Computed values

Calculations on Ni substituting for Si (next to 3 Co, 3 Mo, 1 Ru and 3 Si) in Mo3RuCo2Si3 (P3m1) (1 in 12) with MACE-MPA-0 (machine-learned potential) yield a ΔE_sub of 1.0 eV.
Calculations on bismuth replacing germanium (9-fold site) in orthorhombic Ca5Ge3H (#69) (1 in 12) with r2SCAN+SOC (remark: doubtful: it includes the strain energy of another functional's geometry) yield a ΔE_sub of -0.4 eV.
With r2SCAN-L, we obtain for silicon replacing arsenic in orthorhombic SnPd2SrAs (#67) (1 in 6) (remark: doubtful: it includes the strain energy of another functional's geometry) a ΔE_sub of 0.4 eV.
With HSE06, we obtain for sulfur replacing bismuth in tetragonal BiZnSrF (#129) (1 in 8) (remark: doubtful) a ΔE_sub of -0.6 eV.